DFT results

Crystal	Symmetry	Theory	Result
CuMn3Cr8Se16	R3m	r²SCAN	⟨V_Bader⟩(Cu) 15.6 Å³; ⟨V_Bader⟩(Mn) 15.0 Å³; ⟨V_Bader⟩(Cr) 10.8 Å³; ⟨V_Bader⟩(Se) 27.9 Å³
BaAu(HF2)F4	P-1	r²SCAN	⟨V_Bader⟩(Ba) 24.1 Å³; ⟨V_Bader⟩(Au) 19.0 Å³; ⟨V_Bader⟩(H) 0.8 Å³; ⟨V_Bader⟩(F) 15.1 Å³
ordered Hf0.5Ti0.5CuSi2	P4mm	r²SCAN	⟨V_Bader⟩(Hf) 13.4 Å³; ⟨V_Bader⟩(Ti) 9.9 Å³; ⟨V_Bader⟩(Cu) 12.2 Å³; ⟨V_Bader⟩(Si) 16.7 Å³
Y2PtGe6	Amm2	r²SCAN	⟨V_Bader⟩(Y) 15.7 Å³; ⟨V_Bader⟩(Pt) 23.1 Å³; ⟨V_Bader⟩(Ge) 21.1 Å³
barium iridium platinum antimonide (Ba2IrPt3Sb4)	P-4m2	r²SCAN	⟨V_Bader⟩(Ba) 25.0 Å³; ⟨V_Bader⟩(Ir) 24.7 Å³; ⟨V_Bader⟩(Pt) 25.2 Å³; ⟨V_Bader⟩(Sb) 22.7 Å³
SrPd4BiAs2	P4/mmm	r²SCAN	⟨V_Bader⟩(Sr) 18.1 Å³; ⟨V_Bader⟩(Pd) 20.5 Å³; ⟨V_Bader⟩(Bi) 22.2 Å³; ⟨V_Bader⟩(As) 20.7 Å³
Ba12IrAg6	R-3	r²SCAN	⟨V_Bader⟩(Ba) 40.0 Å³; ⟨V_Bader⟩(Ir) 46.4 Å³; ⟨V_Bader⟩(Ag) 56.2 Å³
lithium iron oxide (Li2FeO3)	C2	r²SCAN+U	⟨V_Bader⟩(Li) 2.9 Å³; ⟨V_Bader⟩(Fe) 6.8 Å³; ⟨V_Bader⟩(O) 12.9 Å³
Sc8FeSn2 intermetallic	Immm	r²SCAN	⟨V_Bader⟩(Sc) 15.1 Å³; ⟨V_Bader⟩(Fe) 36.6 Å³; ⟨V_Bader⟩(Sn) 42.1 Å³
cesium sodium calcium fluoride (Cs3NaCa2F9)	P-3m1	r²SCAN	⟨V_Bader⟩(Cs) 33.0 Å³; ⟨V_Bader⟩(Na) 8.0 Å³; ⟨V_Bader⟩(Ca) 11.3 Å³; ⟨V_Bader⟩(F) 16.4 Å³
barium copper silver antimonide (BaCuAgSb2)	I-4m2	r²SCAN+rVV10	⟨V_Bader⟩(Ba) 27.4 Å³; ⟨V_Bader⟩(Cu) 17.6 Å³; ⟨V_Bader⟩(Ag) 21.7 Å³; ⟨V_Bader⟩(Sb) 30.6 Å³
MgPdPt14 intermetallic	P4/mmm	r²SCAN	⟨V_Bader⟩(Mg) 4.8 Å³; ⟨V_Bader⟩(Pd) 13.4 Å³; ⟨V_Bader⟩(Pt) 16.1 Å³
NaTlP2O6	C2/c	r²SCAN	⟨V_Bader⟩(Na) 10.0 Å³; ⟨V_Bader⟩(Tl) 27.3 Å³; ⟨V_Bader⟩(P) 3.1 Å³; ⟨V_Bader⟩(O) 17.4 Å³
potassium vanadium bromide (K2VBr4)	Cmmm	r²SCAN+U+rVV10	⟨V_Bader⟩(K) 21.6 Å³; ⟨V_Bader⟩(V) 13.0 Å³; ⟨V_Bader⟩(Br) 38.8 Å³
ScZr5 intermetallic	P-62m	r²SCAN	⟨V_Bader⟩(Sc) 13.8 Å³; ⟨V_Bader⟩(Zr) 25.4 Å³
rubidium neptunium tin telluride (Rb3NpSn2Te6)	C2/m	r²SCAN+rVV10	⟨V_Bader⟩(Rb) 30.3 Å³; ⟨V_Bader⟩(Np) 22.7 Å³; ⟨V_Bader⟩(Sn) 25.0 Å³; ⟨V_Bader⟩(Te) 47.8 Å³
AgAsS2	R-3	r²SCAN	⟨V_Bader⟩(Ag) 19.9 Å³; ⟨V_Bader⟩(As) 21.2 Å³; ⟨V_Bader⟩(S) 23.6 Å³
Y4FeAl	C2/m	r²SCAN	⟨V_Bader⟩(Y) 21.5 Å³; ⟨V_Bader⟩(Fe) 28.1 Å³; ⟨V_Bader⟩(Al) 43.5 Å³
LaZn intermetallic	Pmma	r²SCAN	⟨V_Bader⟩(La) 25.6 Å³; ⟨V_Bader⟩(Zn) 26.5 Å³
Y5AgZn2 intermetallic	I4/mcm	r²SCAN	⟨V_Bader⟩(Y) 20.9 Å³; ⟨V_Bader⟩(Ag) 41.9 Å³; ⟨V_Bader⟩(Zn) 30.9 Å³
silver vanadium sulfide (Ag3VS4)	C2/c	r²SCAN	⟨V_Bader⟩(Ag) 21.1 Å³; ⟨V_Bader⟩(V) 9.7 Å³; ⟨V_Bader⟩(S) 26.0 Å³
TlAgCeCl6	P-31c	r²SCAN+rVV10	⟨V_Bader⟩(Tl) 31.7 Å³; ⟨V_Bader⟩(Ag) 19.0 Å³; ⟨V_Bader⟩(Ce) 17.8 Å³; ⟨V_Bader⟩(Cl) 33.3 Å³
Pd7Al3 intermetallic	C2/m	r²SCAN	⟨V_Bader⟩(Pd) 17.9 Å³; ⟨V_Bader⟩(Al) 6.2 Å³
Cu4Zn5Ga intermetallic	C2/m	r²SCAN	⟨V_Bader⟩(Cu) 12.8 Å³; ⟨V_Bader⟩(Zn) 14.2 Å³; ⟨V_Bader⟩(Ga) 14.8 Å³
C15H12N2O2	Cc	r²SCAN+rVV10	⟨V_Bader⟩(C) 10.2 Å³; ⟨V_Bader⟩(H) 6.1 Å³; ⟨V_Bader⟩(O) 15.2 Å³; ⟨V_Bader⟩(N) 19.4 Å³
calcium silver phosphide (Ca6Ag16P)	Im-3m	r²SCAN	⟨V_Bader⟩(Ca) 14.7 Å³; ⟨V_Bader⟩(Ag) 22.9 Å³; ⟨V_Bader⟩(P) 38.9 Å³
ScIr7 intermetallic	Fm-3m	r²SCAN	⟨V_Bader⟩(Sc) 8.4 Å³; ⟨V_Bader⟩(Ir) 15.4 Å³
Y2N	R-3m	r²SCAN+rVV10	⟨V_Bader⟩(Y) 20.7 Å³; ⟨V_Bader⟩(N) 16.8 Å³
α-zinc metaphosphate	-	r²SCAN	⟨V_Bader⟩(Zn) 8.8 Å³; ⟨V_Bader⟩(P) 2.8 Å³; ⟨V_Bader⟩(O) 14.5 Å³
V6Fe5Ru intermetallic	Immm	r²SCAN	⟨V_Bader⟩(V) 10.4 Å³; ⟨V_Bader⟩(Fe) 14.2 Å³; ⟨V_Bader⟩(Ru) 18.8 Å³
Ca2EuSbO6	Pc	r²SCAN	⟨V_Bader⟩(Ca) 11.6 Å³; ⟨V_Bader⟩(Eu) 15.4 Å³; ⟨V_Bader⟩(Sb) 8.8 Å³; ⟨V_Bader⟩(O) 14.2 Å³
Sr2CaO3	Fddd	r²SCAN	⟨V_Bader⟩(Sr) 16.6 Å³; ⟨V_Bader⟩(Ca) 12.3 Å³; ⟨V_Bader⟩(O) 16.9 Å³